PET-OMat-S (machine-learned potential) predicts that YRu2Hg3 (P6/mmm) has a volume of 21.1 Å³ per atom. r2SCAN gives Ce2MnCuSi4 (Amm2) a calculated band gap of 0.00 eV. PET-OMat-S (machine-learned potential) gives ZrPdSi (P63mc) a bulk modulus of 141 GPa. r2SCAN predicts that Rb2LaYO4 (P2/m) has a formation energy of -2.93 eV per atom. evGW0@PBEsol gives B2Cl3I3 (P-6) (at 1 gigapascals) a calculated smallest direct gap of 4.950 eV. LDA predicts that Y2Ni2In (Immm) has a density of states within about 0.2 eV of the Fermi level of 0.755 states/eV per atom. PBEsol predicts that W3Sn (Pm-3n) has a volume of 16.5 Å³ per atom. EAM (force field) predicts that WCo4Cu (F-43m) has a lowest optical phonon at the zone centre (negative if imaginary) of -44.14 cm⁻¹. PET-OMat-S (machine-learned potential) gives Ta3Mo5 (Imm2) (ε_biax = -1% in the (100) plane) an energy relative to the unstrained cell of 4.371 meV/atom and a mean in-plane stress, positive in tension of -4.260 GPa. r²SCAN-L predicts that Mg3Y3CuSi2 (P-62m) has a formation energy of -0.55 eV per atom. PBEsol gives CaGe2P2 (R-3m) ((0001)-plane biaxial strain: +1.6%, cell clamped out of plane) a density of states within about 0.2 eV of the Fermi level of 0.082 states/eV per atom, an energy relative to the unstrained cell of 5.223 meV/atom and a mean in-plane stress, positive in tension of 2.671 GPa. rev-vdW-DF2 predicts that WMnGaC (P-6m2) has a calculated band gap of 0.00 eV.